[r2SCAN molecular dynamics] α-cristobalite SiO2(101) with 2.4 OSiMe3 and 2.4 OH per nm², one impact of a neutral 25 eV Ar atom, incident along the normal, on a line that passes 1.79 Å from H 0.4 Å above the top and 1.19 Å from H 0.1 Å below the top, slab at 0 K (remark: not checked against measurements; the total energy wasn't well conserved; one trajectory, not a mean): kinetic energy of the reflected Ar = 1.12 eV, share of its energy that the reflected Ar keeps = 4.5 %
[DFT-r2SCAN] Ta (P42/mnm), dissolved Rh (remark: this method missed its lab check): equilibrium activation energy of diffusion as an interstitial, from its most stable site = 4.45 eV
[DFT-HSE06] Si, Sn_Si–Pt_Si, charge -1, spin 1/2, about C1 symmetry, nucleus: Sn with 3 Si at 2.55 to 2.56 Å and 1 Pt at 2.56 Å, part of the defect, 2.56 Å from the atom with the most spin (remark: sensitive to the k-mesh; the isotropic part lacks core polarization): principal ¹¹⁹Sn hyperfine value (smallest in size) = 98.3 MHz, principal ¹¹⁹Sn hyperfine value (middle in size) = 103 MHz, principal ¹¹⁹Sn hyperfine value (largest in size) = 106 MHz
[DFT-HSE06] Cl-for-O substitution in amorphous In-Zn oxide with 1 In to every 3 Zn, at an O site originally bonded to Zn at 1.92 Å, Zn at 2.15 Å, In at 2.17 Å, In at 2.43 Å, Fermi level at the conduction band minimum, against ½Cl2 and ½O2 (remark: a learned potential made the glass; not checked against measurements; one site in one model; includes a lasting rearrangement of the glass): formation energy (charge +1) = 1.32 eV
[DFT-r2SCAN] wurtzite AlN (P63mc), S on N's site next to Zn on Al's site, charge 0, atom: Zn with 3 N at 1.97 to 1.98 Å and 1 S at 2.25 Å, part of the defect: Bader charge of Zn (ground state) = 1.02 e
[DFT-HSE06] HfSiO4 (I41/amd, tetragonal), Si_Hf–Si_Hf, in its lowest form at each charge (remark: not checked against measurements): change in formation energy at a hydrostatic volume change of -1.5% (charge -2, Fermi level at the valence band top) = 236 meV, change in formation energy at a hydrostatic volume change of +1.5% (charge -2, Fermi level at the valence band top) = -273 meV, change in formation energy at -2% biaxial strain in the (001) plane (charge -2, Fermi level at the valence band top) = 179 meV, change in formation energy at +2% biaxial strain in the (001) plane (charge -2, Fermi level at the valence band top) = -413 meV, change in formation energy at -1% strain under uniaxial stress along [100] in the most favourable orientation (charge -2, Fermi level at the valence band top) = 48 meV, change in formation energy at +1% strain under uniaxial stress along [100] in the most favourable orientation (charge -2, Fermi level at the valence band top) = -95 meV
[DD-RSH-CAM] beta-Si3N4, point defect B_i (remark: the guest may have taken a host atom's site): distance from the B atom to its nearest neighbour, N (charge -3) = 1.72 Å
[binary-encounter-Bethe (BEB) theory on G0W0 levels//ωB97X-D3(BJ)] gaseous SiCpF, name: (cyclopentadienyl)fluorosilicon (remark: not checked against measurements): total electron-impact ionization cross section at 70 eV = 16.0 Å², total electron-impact ionization cross section at 100 eV = 15.6 Å², total electron-impact ionization cross section at 200 eV = 12.4 Å², total electron-impact ionization cross section at 500 eV = 7.31 Å², total electron-impact ionization cross section at 1000 eV = 4.44 Å²
[r2SCAN+rVV10//rev-vdW-DF2] SiH2CH3 adsorbed on Si-terminated NbSi2(10-12) precovered with 16.9 Nb per nm², 1.53 nm² cell (remark: the same calculation in rev-vdW-DF2 missed its lab check on clean surfaces; the surface itself rearranges; the layer rearranges into a lower form than its reference; an adsorbed state may be short-lived; the layer is metastable): formation energy (against CH4(g), SiH4(g) and H2(g)) = -2.20 eV, change in adsorption energy from the clean surface (positive if weaker) = -1.32 eV
[HSE06 on r2SCAN geometries] amorphous ternary oxide containing indium and gallium in a mole ratio of 1 to 1, In atom (bonded to 5 O at 2.07 to 2.32 Å), defect-free, quenched sample 6 (remark: such values missed their lab check, which had only other elements; a learned potential made the glass): quadrupole coupling C_Q of ¹¹⁵In = 291 MHz
[HSE06 on r2SCAN geometries] amorphous ternary oxide containing indium and zinc in a mole ratio of 1 to 5, O vacancy with one H 3.3 Å away (charge 0; as H on metal; the missing O was bonded to 4 Zn; the metals nearest to the vacant site are In at 1.8 Å, Zn at 2.0 Å, Zn at 2.1 Å, In at 2.5 Å and Zn at 3.4 Å) (remark: not checked against measurements; a learned potential made the glass; it may ionize in a larger cell; this form is never the stable one in HSE06): standard deviation of the whole ESR pattern from In, Ga and H hyperfine splittings = 122.6 mT, standard deviation of the whole ESR pattern from In, Ga and H hyperfine splittings (without the nucleus that adds most) = 6.9 mT, participation ratio of the spin (as a share of a cell of about 150 atoms) = 0.062
[optB88-vdW on rev-vdW-DF2 geometries] bare Ir(111) substrate, ordered monolayer of the carboxylic acid C13H23F3O2 (R-COOH → RCOO* + ½ H2, R = 12,12,12-trifluorododecyl), 3.14 molecules per nm², 1 per cell (remark: not checked against measurements; noisy by about 0.05 eV): work function of the uncoated surface = 5.78 eV
[rev-vdW-DF2] SiCH3 adsorbed on Ni-terminated δ-Ni2Si(100) (axes b < a < c) precovered with 2.9 PF3 per nm², 1.05 nm² cell: shortest bond from adsorbate Si to surface Ni = 2.34 Å, shortest bond from adsorbate Si to surface Si = 2.51 Å, C-H bond length within the adsorbate = 1.10 Å, C-Si bond length within the adsorbate = 1.89 Å
[RPBE ΔSCF on r2SCAN+rVV10 geometries] bare Co(0001), C atom (bonded to H and 2 C, and to 3 Co of the surface; one of 2 alike) of intact adsorbed Mo(C6H6)2, coverage 1.19 per nm² (remark: its lab check passed, but had no case like this; partly dissociated, with a bond stretched by over 18%): core-level C 1s binding energy (from the Fermi level, calibrated to one measured line) = 284.64 eV
[RPBE at r2SCAN's lattice] monoclinic ZrO2 (P21/c, monoclinic), V_Zr–Cl_O, charge -1, at a 3-fold site of O, C1 symmetry, atom: the defect's Cl, with 1 O and 2 Zr as neighbours: single-atom (Einstein) wavenumber (stiffest axis, with all other atoms held) = 412 cm-1
[DFT-r2SCAN] Cu (Fm-3m, cubic), pair of substitutional germanium (replacing copper) and interstitial oxygen atoms, 108-site supercell, 1.87 Å apart, sharing no host neighbours, O beside 5 Cu: change in the relaxation volume on pairing = 0.6 Å³, largest displacement of a host atom = 0.19 Å, Bader charge of Ge = 0.46 e, shortest Ge-Cu distance = 2.36 Å, displacement of Ge off the lattice site = 0.43 Å, Bader charge of O = -1.20 e